{"compound": "Sr2Ag3Sn6", "space_group": "P-62m", "method": "r2SCAN meta-GGA", "N(E_F) [per eV per atom]": 0.36}
{"compound": "CuMnSb2Se5", "space_group": "Cmc21", "method": "r²SCAN+rVV10", "distance between the nearest copper and selenium atoms [Å]": 2.37, "distance between the nearest manganese and selenium atoms [Å]": 2.55, "distance between the nearest antimony and selenium atoms [Å]": 2.62}
{"compound": "orthorhombic CuCrTiSe₄", "space_group": "Imma", "method": "r2SCAN meta-GGA", "highest spin moment in any atom-centred sphere [μ_B]": 2.90, "ΔE (lowest non-altermagnetic order minus lowest altermagnetic order) [meV per magnetic atom]": -34}
{"compound": "BaNbS3", "space_group": "Pm-3m", "method": "r2SCAN meta-GGA", "Ba 5p orbital occupancy per atom": 6.0, "occupied Ba 5p band center relative to the Fermi level [eV]": -13.73, "Nb 4d orbital occupancy per atom": 4.1, "S 3p orbital occupancy per atom": 4.8, "occupied S 3p band center relative to the Fermi level [eV]": -3.66}